DFT results

| compound | space group | case | theory | C_Q(⁹¹Zr) [MHz] | ∫(ρ↑ − ρ↓) dV over the atom's Voronoi cell [electrons] |
|---|---|---|---|---|---|
| monoclinic ZrO2 | P21/c | Ga on Zr's site next to N on O's site, charge +3, spin 1/2, on the O site with 3 Zr at a mean 2.09 Å, about C1 symmetry, nucleus: Zr with 6 O at 2.00 to 2.29 Å and 1 N at 2.79 Å, 2.79 Å from the atom with the most spin | PBEsol on HSE06 geometries | 56.2 | 0.025 |